r2SCAN molecular dynamics run on reconstructed m-HfO2(001) (initially bare) with 5.7 per nm² of O→2 Cl substitutions, recoil ejection of HfCl4 from the surface, outward-normal kick to the whole HfCl4 group incl. shared ligands, 1 Hf-O and 2 Cl-Hf bonds to the surface, Hf 1.98 Å below the highest atom, 1.06 nm² cell, 0 K, one trajectory, 3.703 eV recoil (remark: may be off, as the trajectory didn't conserve energy well) finished: net rise of the HfCl4 over the first 497.03 fs = 3.51 Å, net rise of the HfCl4 over the first 590.02 fs = 4.00 Å